Calculated properties

r²SCAN predicts that B3CY2 [#25] has a ΔEf of -0.52 eV atom⁻¹. r2SCAN+rVV10 predicts that C10H15ClCuN2O2S [#2] has a ΔEf of -0.24 eV atom⁻¹. r²SCAN predicts that Mg3Pt2Sc3 [#189] has a ΔEf of -0.72 eV atom⁻¹. r²SCAN gives NiPt3Sb4Sr2 [#115] a ΔEf of -0.77 eV atom⁻¹.